DFT results

r²SCAN gives Ti$_6$Bi$_7$BaO$_{24}$ in #1 a bulk modulus of 86 GPa.